Computed values

Crystal; Space group; System; Functional; Remark; Highest optical phonon frequency at Γ [cm-1]
triclinic Mg4Si3GeN8; P1; +2.4% uniaxial strain along [010], other dimensions held; GGA-PBEsol; without LO-TO splitting; 903
rhombohedral Mg2HgZn2Se5; R3m; +3% uniaxial strain along [11-20]; GGA-PBEsol; without LO-TO splitting; 315
tetragonal Cu3AlS4; I-42m; +0.75% uniaxial strain along [001]; r²SCAN; without LO-TO splitting; 429
trigonal VTe2; P-3m1; -; rVV10; without LO-TO splitting; 248
monoclinic HgBeZn2S2Se2; P2; +3% shear strain between [001] and [010]; GGA-PBEsol; without LO-TO splitting; 481
monoclinic La4NiPt3Si4; C2; -; MACE-MPA-0 (machine-learned potential); without LO-TO splitting; 292
ZnHgSe2; P3m1; -; GGA-PBEsol; without LO-TO splitting; 220
ScGaCO; R-3m; -; r²SCAN; without LO-TO splitting; 663
tetragonal LaZn3Al; I4mm; -; GGA-PBEsol; without LO-TO splitting; 299
Na2ZrF6; P-62m; -; GGA-PBEsol; without LO-TO splitting; 496
ScPt2Ag; I4/mmm; -; GGA-PBEsol; without LO-TO splitting; 236
monoclinic InGa3NAs3; Pm; -; GGA-PBEsol; without LO-TO splitting; 536
Nb11Ru; Immm; -; r²SCAN; without LO-TO splitting; 238
rhombohedral CsScSeTe; R3m; -; r²SCAN; without LO-TO splitting; 251
rhombohedral Mg4ZnS2Te3; R3m; -; r²SCAN; without LO-TO splitting; 372
orthorhombic Cs2TlCl3; Immm; -; DFT-LDA; without LO-TO splitting; 148
Ga2Si2O7; C2/m; -; GGA-PBEsol; without LO-TO splitting; 1197
tetragonal LuOsSi3; I4mm; on the lattice of LaOsSi3; GGA-PBEsol; without LO-TO splitting; 403
monoclinic Li2MgThTe4; P2/m; -; HSE; without LO-TO splitting; 248
B19 MoRh; -; -1.2% uniaxial strain along [010]; GGA-PBEsol; without LO-TO splitting; 224
orthorhombic WMoRhCu; Pmmm; on the lattice of WMoRhPt; HSE; without LO-TO splitting; 211
orthorhombic Mn5Pt; Cmmm; -; PET-OMat-S (machine-learned potential); without LO-TO splitting; 235
fluorite-type PtIn2; -; +1.5% uniaxial strain along [110]; r²SCAN; without LO-TO splitting; 138
Ag2BiSbSe4; P2/m; -; r²SCAN; without LO-TO splitting; 159
trigonal CsKPdC2; P3m1; -; rev-vdW-DF2; without LO-TO splitting; 1809
rhombohedral Au2Mg3; R-3m; on the lattice of Au2Ag3; PET-MAD-S 1.6 (machine-learned potential); without LO-TO splitting; 257
rhombohedral Ga5N2As2Sb; R3m; -; BEEF-vdW; "doubtful: differences from other cells or methods may come from unequal k-meshes, smearings or other settings; without LO-TO splitting"; 566
tetragonal Sr2RuN2; I4/mmm; -; GGA-PBEsol; without LO-TO splitting; 815
rhombohedral Cd3Hg2S5; R3m; -; r²SCAN; without LO-TO splitting; 293
Mg2STe; R3m; -; GGA-PBEsol; without LO-TO splitting; 369
cubic LiTiPdGa; F-43m; -; BEEF-vdW; without LO-TO splitting; 449
chalcopyrite CdGeP2; I-42d; -; r²SCAN; without LO-TO splitting; 382